{"formula": "cubic Mg2PtZn", "sg": "#225", "xc": "DFT-r2SCAN", "ρ [g/cm³]": 7.98, "signed distance to the hull of all other phases (positive above) [meV/atom]": 68, "cohesive energy E_c [eV/atom]": 3.19, "total DOS at the Fermi energy [per eV per atom]": 0.27}
{"formula": "tetragonal CaPtSi3", "sg": "#107", "xc": "DFT-r2SCAN", "ρ [g/cm³]": 6.03, "cohesive energy E_c [eV/atom]": 5.04, "total DOS at the Fermi energy [per eV per atom]": 0.27}
{"formula": "tetragonal LaAuPb5", "sg": "#123", "xc": "DFT-r2SCAN", "ρ [g/cm³]": 10.93, "signed distance to the hull of all other phases (positive above) [meV/atom]": 119, "cohesive energy E_c [eV/atom]": 3.32, "total DOS at the Fermi energy [per eV per atom]": 0.39}
{"formula": "tetragonal LaRu2P2", "sg": "#139", "xc": "DFT-r2SCAN", "ρ [g/cm³]": 7.48, "total DOS at the Fermi energy [per eV per atom]": 0.55}
{"formula": "rhombohedral KLiBeF4", "sg": "#146", "xc": "r²SCAN+rVV10", "ρ [g/cm³]": 2.28, "cohesive energy E_c [eV/atom]": 4.75}
{"formula": "monoclinic Cu3Zr5Te12", "sg": "#10", "xc": "DFT-r2SCAN", "ρ [g/cm³]": 6.05, "signed distance to the hull of all other phases (positive above) [meV/atom]": 53, "cohesive energy E_c [eV/atom]": 4.15, "total DOS at the Fermi energy [per eV per atom]": 0.20}
{"formula": "tetragonal ThRhAu", "sg": "#129", "xc": "DFT-PBE", "ρ [g/cm³]": 13.83, "signed distance to the hull of all other phases (positive above) [meV/atom]": -26, "cohesive energy E_c [eV/atom]": 5.83, "total DOS at the Fermi energy [per eV per atom]": 0.49}
{"formula": "L12 Pt3Ag", "sg": "Pm-3m", "xc": "DFT-r2SCAN", "ρ [g/cm³]": 18.42, "signed distance to the hull of all other phases (positive above) [meV/atom]": 44, "cohesive energy E_c [eV/atom]": 4.97, "total DOS at the Fermi energy [per eV per atom]": 0.81}